Task: estimate the HSE06 on r2SCAN+rVV10 geometries result for the ferroelectric orthorhombic phase of ZrO$_2$ with 12.5% Ge on cation sites, the dopants in a cluster of adjacent sites (Zr$_{28}$Ge$_4$O$_{64}$ cell at zero stress, coherent polarization reversal along the Pbcm pathway, O ions moving across the cation planes) (remark: not checked against measurements).
Answer: ferroelectric switching barrier 208.6 meV per formula unit

Task: estimate the r2SCAN meta-GGA result for HfO$_2$, polar orthorhombic phase (Pca21) (coherent (nucleation-free) switching through Pbcm, oxygen shifting across the cation planes, (111) film, 0% biaxial strain) (remark: not checked against measurements).
Answer: ferroelectric switching barrier 184.4 meV per formula unit and spontaneous polarization P$_s$ (half the switched charge along c) 69.3 μC cm⁻²

Task: estimate the HSE06 on r2SCAN+rVV10 geometries result for Ce-substituted Pca2₁ HfO$_2$, 6.25% of cation sites ((111) layer, +2% biaxial strain, one quasi-random Hf$_{30}$Ce$_2$O$_{64}$ structure, lowest polarization-inversion path found with no constraint on the path, 32 formula units) (remark: not checked against measurements; the saddle is unconfirmed).
Answer: ferroelectric switching barrier 38.2 meV per formula unit

Task: estimate the DFT-LDA result for polar Pca2₁ ZrO$_2$ containing Gd on 6.25% of cation sites together with compensating O-site vacancies on 1.56% of O sites (ε = -2% (biaxial), (001) film, Zr$_{30}$Gd$_2$O$_{63}$ SQS supercell, uniform P reversal along the tetragonal-mediated path) (remark: not checked against measurements).
Answer: ferroelectric switching barrier 20.7 meV per formula unit, ΔE between final and initial polarization states, E$_{final}$ − E$_{initial}$, with dopants kept on their original sites 19.9 meV per formula unit and spontaneous polarization P$_s$ (half the switched charge along c) 41.5 μC cm⁻²

Q: What does r2SCAN+rVV10 give for Ti-substituted Pca2₁ Hf$_{0.5}$Zr$_{0.5}$O$_2$, 6.25% of cation sites ((111) layer, +2% biaxial strain, one quasi-random Hf$_{15}$Zr$_{15}$Ti$_2$O$_{64}$ structure, lowest polarization-inversion path found with no constraint on the path, 32 formula units) (remark: not checked against measurements)?
A: The ferroelectric switching barrier is 34.7 meV per formula unit.

Q: What does DFT-LDA give for Ca- and W-codoped o-Hf$_{0.5}$Zr$_{0.5}$O$_2$ (Pca2₁), Ca at 6.25% and W at 6.25% of the cation sublattice (0 GPa, one Hf$_{14}$Zr$_{14}$Ca$_2$W$_2$O$_{64}$ quasirandom supercell, lowest of the unconstrained ferroelectric switching paths found, 32 formula units) (remark: not checked against measurements)?
A: The ferroelectric switching barrier is 28.5 meV per formula unit.

Task: estimate the DFT (PBEsol) result for polar orthorhombic (Pca21) HfO2 with Ti on 3.12% of the cation sites (stress-free, one quasi-random Hf31TiO64 cell, lowest unconstrained path found for polarization reversal in 32 formula units) (remark: not checked against measurements).
Answer: ferroelectric switching barrier 59.0 meV per formula unit

Task: estimate the DFT (PBEsol) result for polar Pca2₁ HfO$_2$ containing Sr on 3.12% of cation sites together with compensating O-site vacancies on 1.56% of O sites ((111) film with ε$_{xx}$ = ε$_{yy}$ = +3% in the film plane, one Hf$_{31}$SrO$_{63}$ SQS supercell, homogeneous reversal via space group Pbcm, O atoms traversing the cation planes) (remark: not checked against measurements).
Answer: ferroelectric switching barrier 169.1 meV per formula unit, ΔE between final and initial polarization states, E$_{final}$ − E$_{initial}$, with dopants kept on their original sites -3.6 meV per formula unit and spontaneous polarization P$_s$ (half the switched charge along c) 74.5 μC cm⁻²

Q: What does r2SCAN meta-GGA give for w-GaN:Y with Y at 16.7% of cation sites ((0001) layer under equibiaxial strain of -2%, one Ga$_{40}$Y$_8$N$_{48}$ special quasi-random cell, domain-wall-free polarity inversion through the h-BN-like layered structure) (remark: not checked against measurements)?
A: The ferroelectric switching barrier is 505.9 meV per formula unit and the ΔE between final and initial polarization states, E$_{final}$ − E$_{initial}$, with dopants kept on their original sites is 4.3 meV per formula unit.

Q: What does r2SCAN+rVV10 give for Si-substituted Pca2₁ Hf$_{0.5}$Zr$_{0.5}$O$_2$, 6.25% of cation sites ((111) layer, -1% biaxial strain, one quasi-random Hf$_{15}$Zr$_{15}$Si$_2$O$_{64}$ structure, lowest polarization-inversion path found with no constraint on the path, 32 formula units) (remark: not checked against measurements; the path passes a structure below both polar states)?
A: The ferroelectric switching barrier is 5.6 meV per formula unit.

Task: estimate the HSE06 on r2SCAN+rVV10 geometries result for w-Al$_{0.67}$Sc$_{0.33}$N:La with La at 16.7% of cation sites ((0001) layer, +3% biaxial strain, one quasi-random Al$_{24}$Sc$_{16}$La$_8$N$_{48}$ structure, lowest polarization-inversion path found with no constraint on the path, 48 formula units) (remark: not checked against measurements).
Answer: ferroelectric switching barrier 20.1 meV per formula unit

Q: What does DFT-LDA give for polar orthorhombic (Pca21) HfO2 with Mg on 3.12% of the cation sites and compensating vacancies on 1.56% of the O sites ((001) film at -1% biaxial strain, one quasi-random Hf31MgO63 cell, uniform polarization reversal with oxygen crossing the cation planes, through Pbcm) (remark: not checked against measurements)?
A: The ferroelectric switching barrier is 152.8 meV per formula unit, the ΔE between final and initial polarization states, E$_{final}$ − E$_{initial}$, with dopants kept on their original sites is -0.1 meV per formula unit and the spontaneous polarization P$_s$ (half the switched charge along c) is 66.2 μC cm⁻².

Task: estimate the r2SCAN meta-GGA result for Si-substituted Pca2₁ Hf$_{0.5}$Zr$_{0.5}$O$_2$, 3.12% of cation sites (0 GPa, one Zr$_{16}$Hf$_{15}$SiO$_{64}$ quasirandom supercell, lowest of the unconstrained ferroelectric switching paths found, 32 formula units) (remark: not checked against measurements).
Answer: ferroelectric switching barrier 14.0 meV per formula unit

Task: estimate the DFT (PBEsol) result for Ce-substituted Pca2₁ ZrO$_2$, 6.25% of cation sites ((111) layer, -3% biaxial strain, one quasi-random Zr$_{30}$Ce$_2$O$_{64}$ structure, lowest polarization-inversion path found with no constraint on the path, 32 formula units) (remark: not checked against measurements; the path passes a structure below both polar states).
Answer: ferroelectric switching barrier 3.4 meV per formula unit

Q: What does DFT-LDA give for w-Al$_{0.75}$Sc$_{0.25}$N:Lu with Lu at 4.17% of cation sites (0 GPa, one Al$_{34}$Sc$_{12}$Lu$_2$N$_{48}$ quasirandom supercell, lowest of the unconstrained ferroelectric switching paths found, 48 formula units) (remark: not checked against measurements)?
A: The ferroelectric switching barrier is 70.0 meV per formula unit.

Task: estimate the r2SCAN+rVV10 result for polar Pca2₁ ZrO$_2$ containing Ca on 3.12% of cation sites together with compensating O-site vacancies on 1.56% of O sites ((001) film with ε$_{xx}$ = ε$_{yy}$ = +1% in the film plane, one Zr$_{31}$CaO$_{63}$ SQS supercell, homogeneous reversal, former spacer layers carrying the polarization afterwards and former polar layers acting as spacers) (remark: not checked against measurements).
Answer: ferroelectric switching barrier 38.1 meV per formula unit, ΔE between final and initial polarization states, E$_{final}$ − E$_{initial}$, with dopants kept on their original sites 14.8 meV per formula unit and spontaneous polarization P$_s$ (half the switched charge along c) 45.8 μC cm⁻²